Formula & Case & Method & Remark & Mean formation energy per adsorbate (4.5 per nm², against CH4(g), H2O(g) and H2(g)) [eV] \\
\hline
adlayer of acac on Mo(321) & 1.11 nm² cell, acac: acetylacetonate & RPBE//rev-vdW-DF2 & not checked against measurements; a forced packing, past saturation & 6.08 \\